| Formula | Space group | Functional | Result |
|---|---|---|---|
| MgBeTe$_2$ | I$\bar{4}$2d | r2SCAN+rVV10 | modulus of elasticity in shear 22.8 GPa; E-modulus 59.2 GPa; Poisson's ratio σ 0.30; calculated density 4.37 g/cm³; bulk modulus (K) 48.2 GPa; elastic anisotropy (universal index) 0.66 |
| Li$_2$GdIO$_6$ | R$\bar{3}$ | DFT-r2SCAN | site-projected magnetic moment of Gd 6.86 μB |
| Na$_2$MnAuBr$_6$ | P1 | DFT-HSE06 | calculated VBM–CBM gap 0.61 eV |
| ScMg2Sn2 | Cmcm | DFT-r2SCAN | bulk elastic modulus 58 GPa |
| SrAu$_2$Zn$_9$ | I4$_1$/amd | DFT-r2SCAN | ε′(633 nm) -13; imaginary part of the relative permittivity at 633 nm 27 |
| Ag$_2$HgSiSe$_3$S | Cm | r2SCAN+rVV10 | electron effective mass 0.19 m_0 |
| MgZn2-type ErRe$_2$ | - | DFT-r2SCAN | reflectivity at 450 nm 55 %; reflectivity at 550 nm 60 %; reflectivity at 633 nm 66 %; reflectivity at 650 nm 66 % |
| Y$_3$Mg$_3$RhCuAl | P$\bar{6}$ | DFT-r2SCAN | volume-normalized absorption cross section of a small nanosphere in water (400–700 nm) 21 μm²/μm³; volume-normalized absorption cross section of a small nanosphere in water (700–1350 nm) 5.3 μm²/μm³ |
| Mg$_2$AgAu$_5$ | Pbam | DFT-r2SCAN | average Bader charge of Mg 1.64 e; average Bader charge of Ag -0.06 e; average Bader charge of Au -0.64 e |
| ordered Hf$_{0.5}$Zr$_{0.5}$Au$_2$ | P4/mmm | DFT-r2SCAN | bare intraband plasma frequency ħω_p 2.88 eV; minimum unscreened plasma energy over polarizations 2.35 eV; lowest plasmon excitation energy 11.07 eV; solar absorptance at zero transmittance 50 %; visible light transmittance of a 10 nm film 20 %; energy width ΔE of the hyperbolic window 0.00 eV |
| ScHfCo4 | F-43m | DFT-r2SCAN | logarithmic volume derivative of the magnetic moment 1.71; bulk modulus (K) 158 GPa |
| calcium magnesium disilicate (CaMgSi$_2$O$_6$) | C2/c | DFT-r2SCAN | elastic modulus c$_{44}$ 64.6 GPa; elastic modulus c$_{55}$ 52.3 GPa; elastic modulus c$_{66}$ 61.8 GPa; elastic modulus c$_{15}$ 15.8 GPa; elastic modulus c$_{25}$ 5.7 GPa; elastic modulus c$_{35}$ 9.2 GPa |